DFT results

formula & space group & system & functional & remark & result & observed \\
\hline
tetragonal Ag1 Au1 Hg1 Se4 Si1 & I-4 & - & PBEsol0 & doubtful: the run may have ended in a false, metastable or unconverged electronic or spin state & computed smallest direct gap 0.361 eV & - \\
hexagonal Nb1 S4 Sb1 & P-6m2 & - & PBE+D3(BJ) & - & density of states within about 0.2 eV of the Fermi level 0.644 states/eV per atom & - \\
orthorhombic Ge2 Si1 Sn1 & Pmm2 & ε_biax = -1% in the (010) plane & r²SCAN0 & doubtful: the step to a band edge, which was taken from another method's bands, may not hold here & computed band gap 1.2 eV & - \\
monoclinic Al5 Mg1 & P2/m & - & PBE+D3 & doubtful: the k-mesh, or the interpolation on it, may be too coarse & density of states within about 0.2 eV of the Fermi level 0.369 states/eV per atom & - \\
hexagonal Ba2 Cu1 Te3 & P-6 & - & DFT-PBEsol & - & volume 47 Å³/atom & - \\
monoclinic Ge1 Hf1 O8 Si2 & C2/m & - & SevenNet-0 (machine-learned potential) & - & bulk modulus 245 GPa & - \\
rhombohedral Al3 Ni1 & R-3m & (0001) biaxial strain, ε∥ = +1.5%, ε⊥ = 0 & DFT (LDA) & - & density of states within about 0.2 eV of the Fermi level 0.305 states/eV per atom; energy relative to the unstrained cell 4.584 meV/atom; mean in-plane stress, positive in tension 3.345 GPa & - \\
tetragonal Al2 As1 Sb1 & P-4m2 & - & DFT-PBEsol & - & volume 26 Å³/atom & - \\
rhombohedral Al2 O3 & R3m & ε_biax = -0.75% in the (0001) plane & GW (G0W0 from PBE) & - & computed smallest direct gap 6.877 eV & unstrained Al2 O3 (α, R-3c): band gap = 8.8 eV (300 K) \\
tetragonal Au1 Co1 Fe2 & P4/mmm & ε_biax = -3% in the (110) plane & DFT-PBEsol & - & magnetic moment 1.8 μB/atom & - \\
orthorhombic Al1 Ga1 O4 Zn1 & Imma & ε_biax = +2.4% in the (001) plane & GLLB-SC & doubtful & hole mass (harmonic mean over directions) 1.646 m_e & - \\
tetragonal Hf1 O6 Sn1 Ti2 & P4/mmm & at a pressure of 6 GPa & PET-MAD-S 1.6 (machine-learned potential) & - & volume 11 Å³/atom & - \\